Relaxed structures from a DFT study of the In vacancy at the P core of the perfect 60° dislocation in InP (F-43m)

They can include metastable forms and reference structures, such as a clean host or a free molecule. Learned potentials proposed many of the starting structures, and made any amorphous part.

The defect in the dipole's cell (In287P288, net moment 1 μB), relaxed in r2SCAN:
575
Lattice="19.6787 -20.5315 -0.9592 23.5939 20.5315 0.4259 0 0 16.707" pbc="T T T"
P 13.797 -0.527 -0.15
P 23.943 -3.849 -0.043
In 19.094 -3.013 -0.014
In 26.351 -2.984 -0.046
P 21.72 -7.263 0.139
P 29.093 -7.189 0.141
In 24.124 -6.41 0.103
P 16.78 -3.975 0.147
P 31.578 -3.567 0.095
P 21.505 -17.538 0.206
In 23.962 -16.657 0.192
P 24.131 -14.09 0.219
In 26.579 -13.257 0.22
P 26.641 -10.668 0.192
In 21.78 -9.824 0.204
In 29.077 -9.805 0.209
In 16.943 -6.501 0.244
In 31.521 -6.226 0.192
In 16.799 -16.688 0.265
P 16.944 -14.134 0.335
In 19.342 -13.254 0.259
P 19.383 -10.698 0.264
In 12.315 -2.908 0.301
In 14.624 -9.865 0.397
P 14.563 -7.337 0.402
In 34.206 -2.891 0.407
P 12.238 -10.704 0.536
In 9.898 -6.425 0.641
P 42.134 -0.47 0.582
In 37.466 0.436 0.612
P 34.993 -0.411 0.692
P 7.49 -7.238 0.757
P 9.983 -3.895 0.753
P 37.99 2.958 0.766
In 5.388 -2.915 0.901
In 33.439 4.076 0.939
In 35.85 7.311 0.888
In 8.7 0.316 0.968
P 33.433 6.582 0.999
P 6.114 -0.441 1.101
In 1.314 0.46 1.107
P 31.081 3.196 1.068
In 31.051 10.764 1.102
P 9.198 2.877 1.169
In 11.77 3.614 1.183
P 11.758 6.259 1.241
In 28.668 7.391 1.172
P 28.652 9.921 1.202
P 26.319 6.444 1.299
In 14.176 7.192 1.304
P 14.205 9.814 1.252
P 21.485 9.808 1.338
In 16.64 10.662 1.319
In 23.884 10.694 1.302
P 16.728 13.248 1.324
P 23.963 13.25 1.339
In 26.359 14.16 1.288
P 16.832 2.932 1.419
In 26.443 3.896 1.352
P 19.101 6.379 1.377
In 21.506 7.246 1.365
In 19.175 14.086 1.363
P 19.405 16.65 1.432
P 26.572 16.707 1.383
In 21.866 17.54 1.435
P 24.103 2.968 1.463
In 19.24 3.816 1.461
P 15.073 -0.67 1.631
P 29.315 -0.414 1.718
In 17.382 0.425 1.661
In 24.543 0.438 1.726
P 22.188 -0.464 1.754
In 22.695 -2.989 2.03
In 31.415 0.87 2.019
P 20.322 -3.868 2.089
P 27.684 -3.796 2.078
In 30.125 -2.889 2.121
P 25.379 -7.241 2.203
In 20.51 -6.42 2.232
In 27.8 -6.375 2.211
In 15.607 -3.155 2.248
P 17.925 -17.575 2.345
In 20.345 -16.665 2.297
P 20.518 -14.107 2.343
In 22.934 -13.233 2.307
P 22.991 -10.667 2.294
P 30.273 -10.717 2.313
In 25.413 -9.817 2.273
P 18.14 -7.318 2.336
P 32.733 -7.162 2.304
In 15.801 -13.243 2.434
In 18.202 -9.859 2.368
In 35.206 -6.391 2.449
P 15.81 -10.705 2.475
In 13.379 -6.473 2.493
P 13.252 -3.943 2.463
P 35.394 -3.81 2.503
In 11.045 -9.865 2.628
In 37.913 -2.995 2.564
P 11.02 -7.35 2.702
P 38.557 -0.486 2.694
In 41.011 0.427 2.675
In 34.039 0.687 2.821
In 6.31 -6.409 2.858
In 8.831 -3.109 2.887
In 36.94 3.925 2.868
P 6.43 -3.877 2.969
P 34.546 3.17 3.005
P 37.004 6.452 2.961
In 32.255 7.401 3.1
P 9.564 -0.665 3.238
P 2.482 -0.428 3.173
In 4.972 0.461 3.182
P 5.473 2.999 3.235
In 7.985 3.787 3.239
In 29.908 4.067 3.167
P 29.865 6.576 3.247
P 32.221 9.915 3.174
P 13.137 2.868 3.336
P 8.096 6.379 3.269
In 10.556 7.192 3.311
In 13.003 10.742 3.323
In 27.455 10.745 3.301
P 27.639 3.022 3.447
P 15.449 6.365 3.416
In 25.111 7.29 3.391
P 17.863 9.809 3.415
P 25.077 9.84 3.382
In 20.284 10.666 3.427
P 20.373 13.232 3.448
P 27.506 13.282 3.362
In 22.792 14.114 3.435
In 13.581 0.314 3.465
In 15.56 3.777 3.489
In 22.888 3.846 3.539
P 22.732 6.401 3.456
In 17.868 7.232 3.457
P 23.028 16.67 3.512
In 25.454 17.593 3.481
P 20.508 2.966 3.574
P 18.577 -0.468 3.814
In 20.943 0.431 3.804
In 28.081 0.512 3.772
P 25.766 -0.463 3.852
P 23.953 -3.844 4.146
In 26.36 -2.981 4.138
In 19.109 -2.982 4.156
P 21.728 -7.262 4.327
P 29.092 -7.176 4.317
In 24.131 -6.406 4.285
P 16.795 -3.941 4.339
P 31.578 -3.563 4.273
P 21.508 -17.536 4.377
In 16.798 -16.686 4.442
In 23.963 -16.657 4.361
P 24.13 -14.089 4.393
In 19.344 -13.256 4.442
In 26.575 -13.256 4.39
P 26.641 -10.666 4.367
In 21.784 -9.823 4.386
In 29.073 -9.788 4.382
In 16.942 -6.478 4.43
In 31.522 -6.221 4.369
P 11.461 -0.65 4.376
P 16.945 -14.132 4.512
P 19.388 -10.703 4.455
In 14.622 -9.846 4.57
P 14.561 -7.313 4.578
In 12.097 -3.101 4.583
In 34.206 -2.89 4.584
P 12.237 -10.689 4.7
P 42.149 -0.469 4.749
In 9.834 -6.578 4.818
In 37.462 0.438 4.788
P 7.422 -7.307 4.935
P 34.989 -0.409 4.869
P 37.99 2.959 4.943
P 9.818 -4.087 4.964
In 5.399 -2.922 5.082
In 33.439 4.08 5.114
In 35.849 7.323 5.06
P 31.081 3.196 5.243
P 33.433 6.587 5.173
P 6.081 -0.435 5.297
In 8.608 0.425 5.317
In 1.336 0.459 5.26
In 28.656 7.368 5.35
In 31.019 10.708 5.281
P 9.215 2.934 5.351
In 11.798 3.627 5.411
P 11.768 6.271 5.411
P 14.21 9.83 5.428
P 28.623 9.892 5.38
In 26.439 3.887 5.531
P 26.308 6.432 5.477
In 14.185 7.214 5.484
In 21.518 7.255 5.543
P 21.492 9.817 5.515
In 16.647 10.673 5.497
In 23.891 10.698 5.478
P 16.732 13.258 5.501
P 23.968 13.254 5.515
In 19.18 14.093 5.539
In 26.364 14.161 5.464
P 14.982 -0.572 5.594
P 16.859 2.957 5.621
P 24.098 2.965 5.644
In 19.265 3.83 5.648
P 19.114 6.393 5.556
P 19.411 16.655 5.606
P 26.58 16.709 5.556
In 21.873 17.544 5.605
P 22.166 -0.461 5.936
P 29.315 -0.412 5.903
In 17.303 0.418 5.851
In 24.528 0.435 5.905
In 22.689 -2.984 6.212
In 31.413 0.874 6.206
P 20.312 -3.851 6.27
P 27.687 -3.796 6.263
In 15.524 -3.015 6.344
In 30.127 -2.887 6.303
P 25.382 -7.24 6.384
In 20.506 -6.406 6.41
In 27.804 -6.375 6.395
P 17.927 -17.576 6.519
In 20.347 -16.668 6.472
P 20.521 -14.11 6.523
In 22.936 -13.233 6.483
P 22.995 -10.667 6.474
P 30.272 -10.698 6.482
In 18.199 -9.846 6.548
In 25.416 -9.816 6.451
P 18.135 -7.301 6.519
P 32.735 -7.158 6.482
In 15.8 -13.238 6.609
P 15.808 -10.698 6.646
In 35.209 -6.389 6.629
In 13.373 -6.483 6.685
P 13.232 -3.958 6.673
P 35.396 -3.808 6.68
In 37.916 -2.995 6.739
In 11.048 -9.892 6.813
In 41.014 0.426 6.839
P 11.019 -7.383 6.885
P 38.559 -0.485 6.867
In 6.301 -6.416 7.044
In 34.042 0.69 6.999
In 36.94 3.93 7.043
In 8.814 -3.125 7.095
P 37.003 6.459 7.133
P 6.41 -3.878 7.165
P 34.547 3.173 7.18
In 29.904 4.059 7.345
In 32.252 7.388 7.28
P 2.457 -0.427 7.351
In 4.928 0.469 7.37
P 5.466 3.002 7.407
In 7.972 3.809 7.435
P 8.093 6.394 7.444
P 29.861 6.567 7.425
P 32.218 9.9 7.351
P 9.569 -0.666 7.489
In 13.619 0.298 7.508
P 13.123 2.868 7.534
In 10.548 7.222 7.47
In 13.007 10.747 7.504
In 27.448 10.74 7.482
P 27.496 13.278 7.544
P 27.634 3.017 7.627
P 15.446 6.38 7.595
P 22.729 6.398 7.637
In 17.871 7.236 7.635
In 25.108 7.286 7.571
P 17.863 9.812 7.593
P 25.071 9.836 7.563
In 20.284 10.666 7.604
P 20.371 13.232 7.625
In 22.79 14.113 7.611
In 15.542 3.797 7.664
In 22.885 3.843 7.722
P 23.025 16.668 7.685
In 25.45 17.589 7.653
P 20.505 2.967 7.761
P 18.531 -0.453 8.005
P 25.746 -0.466 8.036
In 20.909 0.426 7.987
In 28.065 0.506 7.952
P 23.944 -3.844 8.326
In 19.066 -2.969 8.326
In 26.353 -2.982 8.317
P 16.728 -3.88 8.449
In 23.959 -16.652 8.538
P 26.643 -10.664 8.546
P 21.722 -7.258 8.504
P 29.096 -7.185 8.498
In 24.126 -6.407 8.463
In 31.524 -6.224 8.55
P 31.581 -3.565 8.451
P 21.506 -17.54 8.552
In 16.8 -16.687 8.617
P 24.132 -14.086 8.569
In 19.344 -13.254 8.618
In 26.578 -13.25 8.573
P 19.386 -10.698 8.63
In 21.782 -9.82 8.563
In 29.079 -9.8 8.571
In 16.917 -6.424 8.589
P 11.524 -0.621 8.558
P 16.945 -14.133 8.685
In 14.625 -9.853 8.747
P 14.56 -7.322 8.759
In 12.086 -3.106 8.793
In 34.209 -2.89 8.762
P 12.241 -10.701 8.885
P 42.129 -0.471 8.923
In 9.832 -6.593 8.993
P 34.995 -0.409 9.045
In 37.469 0.439 8.964
P 7.418 -7.316 9.114
P 37.99 2.962 9.118
P 9.812 -4.101 9.158
In 35.852 7.313 9.24
In 5.37 -2.927 9.273
In 33.44 4.075 9.292
In 1.304 0.46 9.433
P 31.082 3.191 9.419
P 33.434 6.581 9.352
P 6.037 -0.433 9.474
P 9.183 2.919 9.529
In 28.65 7.36 9.527
In 31.015 10.699 9.456
In 8.553 0.398 9.554
In 11.735 3.716 9.563
P 11.747 6.324 9.573
P 14.208 9.827 9.61
P 28.618 9.884 9.558
In 26.35 14.155 9.644
In 26.431 3.879 9.711
P 19.1 6.385 9.737
P 26.302 6.424 9.657
In 14.184 7.211 9.673
In 21.506 7.246 9.723
P 21.482 9.808 9.694
In 16.645 10.668 9.679
In 23.88 10.691 9.658
P 23.955 13.247 9.694
P 16.73 13.253 9.68
In 19.178 14.088 9.718
P 26.556 16.703 9.736
P 14.909 -0.569 9.77
P 16.832 2.958 9.791
P 24.088 2.959 9.827
In 19.243 3.822 9.828
P 19.408 16.651 9.783
In 21.869 17.538 9.781
In 17.232 0.424 10.049
P 22.121 -0.462 10.128
P 29.318 -0.417 10.072
In 24.494 0.427 10.088
P 20.284 -3.848 10.435
P 27.686 -3.8 10.437
In 22.664 -2.985 10.384
In 31.417 0.867 10.374
In 15.496 -3.004 10.507
In 30.126 -2.892 10.478
In 20.349 -16.672 10.649
P 22.995 -10.671 10.648
In 25.416 -9.819 10.63
P 25.382 -7.244 10.559
In 20.491 -6.402 10.583
In 27.803 -6.379 10.57
P 17.927 -17.577 10.696
P 20.523 -14.114 10.697
In 22.938 -13.237 10.662
P 30.274 -10.724 10.672
In 18.191 -9.83 10.716
P 18.115 -7.281 10.675
P 32.734 -7.166 10.661
In 15.802 -13.244 10.785
P 15.809 -10.706 10.822
In 35.206 -6.394 10.807
In 13.366 -6.501 10.864
P 13.23 -3.979 10.856
P 35.396 -3.812 10.857
In 37.915 -2.997 10.917
In 11.045 -9.898 10.993
P 38.56 -0.487 11.046
In 41.015 0.424 11.024
P 11.012 -7.39 11.066
In 12.959 0.351 11.075
In 6.282 -6.439 11.222
In 34.043 0.688 11.176
In 36.94 3.927 11.222
P 6.365 -3.908 11.348
In 8.766 -3.18 11.288
P 37.004 6.455 11.315
P 34.547 3.171 11.359
P 2.416 -0.431 11.521
In 4.869 0.481 11.535
In 29.905 4.055 11.521
In 32.251 7.384 11.457
P 32.215 9.895 11.527
P 13.012 2.876 11.645
P 5.453 3.002 11.582
In 7.964 3.805 11.624
P 8.09 6.39 11.625
P 29.86 6.563 11.601
P 9.43 -0.732 11.69
In 10.556 7.182 11.692
In 25.094 7.273 11.749
P 25.059 9.823 11.74
In 13.003 10.737 11.688
In 27.436 10.725 11.659
P 27.479 13.261 11.722
P 27.636 3.013 11.802
In 15.481 3.714 11.839
P 15.415 6.321 11.78
P 22.715 6.381 11.815
In 17.837 7.201 11.818
P 17.849 9.784 11.772
In 20.27 10.649 11.784
P 20.363 13.218 11.804
In 22.781 14.103 11.792
In 25.434 17.582 11.837
P 20.476 2.951 11.942
In 22.862 3.825 11.903
P 23.012 16.66 11.865
In 28.072 0.502 12.119
P 18.424 -0.463 12.231
P 25.756 -0.472 12.194
In 20.828 0.408 12.179
P 23.938 -3.849 12.49
In 19.044 -2.974 12.498
In 26.348 -2.989 12.488
In 24.123 -6.41 12.634
P 16.709 -3.879 12.62
P 31.58 -3.567 12.627
P 21.505 -17.541 12.733
In 23.962 -16.662 12.724
P 24.131 -14.093 12.749
P 26.642 -10.669 12.724
In 21.781 -9.824 12.734
In 29.078 -9.802 12.746
P 21.72 -7.263 12.669
P 29.094 -7.187 12.674
In 31.522 -6.226 12.725
P 11.379 -0.595 12.724
In 16.801 -16.689 12.794
In 19.343 -13.255 12.789
In 26.577 -13.258 12.755
P 19.384 -10.699 12.793
In 16.907 -6.422 12.76
P 16.945 -14.135 12.863
In 14.625 -9.866 12.923
P 14.558 -7.339 12.935
In 12.066 -3.049 12.928
In 34.208 -2.892 12.938
P 12.236 -10.699 13.069
P 42.134 -0.474 13.108
In 37.468 0.436 13.142
In 9.836 -6.578 13.173
P 34.994 -0.411 13.222
P 7.423 -7.316 13.288
P 37.991 2.958 13.296
P 9.816 -4.096 13.35
In 35.849 7.315 13.42
In 5.351 -2.936 13.463
In 33.44 4.076 13.47
P 33.432 6.582 13.531
P 5.932 -0.436 13.632
In 1.315 0.458 13.629
P 31.081 3.194 13.598
In 31.016 10.701 13.631
P 9.135 2.86 13.7
In 28.651 7.361 13.702
P 28.619 9.885 13.733
In 8.428 0.336 13.788
In 11.722 3.491 13.837
P 11.749 6.195 13.771
P 26.303 6.425 13.831
P 14.199 9.797 13.786
In 23.872 10.68 13.836
In 26.346 14.147 13.826
In 26.434 3.88 13.884
P 19.078 6.345 13.913
In 14.152 7.168 13.855
In 21.484 7.224 13.899
P 21.473 9.789 13.871
In 16.633 10.651 13.855
P 16.725 13.24 13.856
P 23.951 13.237 13.874
In 19.171 14.082 13.895
P 26.541 16.694 13.92
P 16.766 2.876 13.982
P 24.093 2.956 13.998
In 19.18 3.771 14.006
P 19.404 16.646 13.961
In 21.864 17.537 13.963
P 29.317 -0.416 14.246
In 24.518 0.426 14.243
P 22.157 -0.472 14.263
In 17.131 0.325 14.353
In 31.416 0.868 14.549
P 20.288 -3.862 14.596
P 27.684 -3.801 14.609
In 22.667 -2.995 14.554
P 14.785 -0.702 14.614
P 25.379 -7.244 14.732
In 27.801 -6.379 14.745
In 30.124 -2.891 14.652
In 20.348 -16.67 14.828
In 22.936 -13.237 14.838
P 22.992 -10.67 14.823
P 30.274 -10.731 14.842
In 25.413 -9.819 14.805
P 18.122 -7.298 14.834
P 32.732 -7.169 14.835
In 20.497 -6.413 14.751
In 15.581 -3.117 14.779
P 17.927 -17.577 14.875
P 20.52 -14.111 14.872
In 18.194 -9.844 14.884
P 13.254 -4.027 14.941
In 15.802 -13.246 14.963
P 15.809 -10.709 15.002
In 13.346 -6.538 15.034
In 35.204 -6.395 14.981
P 35.394 -3.814 15.034
In 37.914 -2.997 15.094
In 11.036 -9.897 15.177
P 38.56 -0.488 15.224
In 41.014 0.424 15.204
P 10.993 -7.389 15.255
In 6.312 -6.406 15.393
In 8.8 -2.987 15.43
In 34.041 0.687 15.352
In 36.94 3.925 15.398
P 6.434 -3.878 15.515
P 34.547 3.17 15.536
P 37.004 6.452 15.491
In 32.248 7.387 15.636
P 9.78 -0.677 15.653
P 2.432 -0.432 15.721
In 29.905 4.059 15.699
P 32.21 9.899 15.706
In 4.9 0.465 15.76
P 5.46 2.994 15.771
In 7.977 3.792 15.793
P 8.093 6.381 15.804
P 29.859 6.567 15.778
In 10.562 7.173 15.836
In 27.452 10.741 15.835
P 13.016 2.597 15.914
In 25.105 7.285 15.923
P 17.844 9.772 15.946
P 25.074 9.834 15.916
In 13.001 10.733 15.856
P 27.508 13.278 15.898
P 27.636 3.016 15.978
In 15.381 3.656 16.015
P 15.406 6.285 15.951
P 22.725 6.393 15.987
In 17.822 7.184 15.988
In 20.264 10.644 15.958
P 20.36 13.214 15.979
In 22.778 14.102 15.969
P 23.01 16.66 16.045
In 25.432 17.584 16.022
P 20.496 2.952 16.103
In 22.875 3.84 16.07
In 20.957 0.421 16.334
In 28.073 0.505 16.295
P 18.61 -0.501 16.352
P 25.756 -0.468 16.369
